DFT results

- diamond cubic elemental silicon, (C(i) + Te(Si)) complex, charge +2, atom: Te with 4 Si at 2.58 to 3.19 Å, part of the defect: PBEsol ΔSCF on r2SCAN geometries (remark: such values missed their lab check, which had only other elements; one k-point can split like atoms by about 0.3 eV) core-level Te 3d binding-energy shift (relative to Te on Si's site at charge +2) -0.62 eV